Calculated properties

At the PET-OMat-S (machine-learned potential) level, VCo3N (Pm-3m, #221) ((001) plane strained biaxially by +1.5%) shows a strain energy per atom of 6.439 meV atom⁻¹ and an average in-plane normal stress (+ tensile, − compressive) of 6.243 GPa.
At the PET-OMAD-S (machine-learned potential) level, alpha-lead difluoride ((001)-plane biaxial strain: +3.6%, cell clamped out of plane) shows a strain energy per atom of 11.92 meV atom⁻¹ and an average in-plane normal stress (+ tensile, − compressive) of 3.073 GPa.
At the PBE level, HfWO4 (P2_1, #4) ([100] axis strained uniaxially by +3.6%) shows a strain energy per atom of 10.59 meV atom⁻¹ and a stress along the uniaxial loading direction (positive for tension) of 8.545 GPa.
According to PBE+D3, strontium lanthanum gallate (SrLaGaO4) (I4mm, #107) ((110) plane strained biaxially by +1.5%) has a strain energy per atom of 4.685 meV atom⁻¹ and an average in-plane normal stress (+ tensile, − compressive) of 3.810 GPa.
According to r2SCAN, A15 trivanadium silicide ((001)-plane biaxial strain: +1.5%, cell clamped out of plane) has a strain energy per atom of 7.076 meV atom⁻¹ and an average in-plane normal stress (+ tensile, − compressive) of 6.049 GPa.
According to LDA, cubic perovskite cesium calcium fluoride (Pm-3m, #221) ((001)-plane biaxial strain: +2%, cell clamped out of plane) has a strain energy per atom of 6.510 meV atom⁻¹ and an average in-plane normal stress (+ tensile, − compressive) of 2.835 GPa.
At the PBEsol level, ordered Sn1.5Ge1.5N4 (Pm, #6) ((001)-plane biaxial strain: +3%, cell clamped out of plane) shows a strain energy per atom of 19.02 meV atom⁻¹ and an average in-plane normal stress (+ tensile, − compressive) of 7.168 GPa.
At the PET-OMat-S (machine-learned potential) level, Sr2LaNbO6 (Pmm2, #25) ((001)-plane biaxial strain: +3%, cell clamped out of plane) shows a strain energy per atom of 12.44 meV atom⁻¹ and an average in-plane normal stress (+ tensile, − compressive) of 3.516 GPa.
According to SevenNet-l3i5 (machine-learned potential), δ-caesium lead iodide (Pnma, #62) (+1.2% shear, axes [001] and [010]) has a strain energy per atom of 0.088 meV atom⁻¹ and a stress in shear of 0.048 GPa.
At the PET-MAD-S 1.6 (machine-learned potential) level, ordered Sn0.125Si0.375Ge0.5 (Cm, #8) ((001)-plane biaxial strain: +1.6%, cell clamped out of plane) shows a strain energy per atom of 6.272 meV atom⁻¹ and an average in-plane normal stress (+ tensile, − compressive) of 2.598 GPa.
According to AM05, rutile stannic oxide (P4_2/mnm, #136) ((110) plane strained biaxially by +1%) has a strain energy per atom of 3.587 meV atom⁻¹ and an average in-plane normal stress (+ tensile, − compressive) of 4.944 GPa.
At the MACE-MPA-0 (machine-learned potential) level, ordered Mg0.75Zn0.25O (Cmmm, #65) (+1.5% strain along the [100] axis, no transverse cell relaxation) shows a strain energy per atom of 1.959 meV atom⁻¹ and a stress along the uniaxial loading direction (positive for tension) of 4.218 GPa.
According to PET-OMAD-S (machine-learned potential), TaNb5P6 (Imm2, #44) ((010) plane strained biaxially by -1.2%) has a strain energy per atom of 3.841 meV atom⁻¹ and an average in-plane normal stress (+ tensile, − compressive) of -3.328 GPa.
At the PET-OMat-S+D3(BJ) (machine-learned potential) level, ordered Sn0.75Ge0.75Si1.5N4 (P1, #1) ((010)-plane biaxial strain: -2.25%, cell clamped out of plane) shows a strain energy per atom of 17.11 meV atom⁻¹ and an average in-plane normal stress (+ tensile, − compressive) of -10.27 GPa.
According to GFN1-xTB (tight binding), rock-salt PbTe (Fm-3m) (-1.2% uniaxial strain along [001]) has a strain energy per atom of 4.530 meV atom⁻¹ and a stress along the uniaxial loading direction (positive for tension) of -4.109 GPa.
According to PET-OMat-S (machine-learned potential), NbMoN2 (P-6m2, #187) (+2.25% shear, axes [0001] and [1-100]) has a strain energy per atom of 4.076 meV atom⁻¹ and a stress in shear of 5.480 GPa.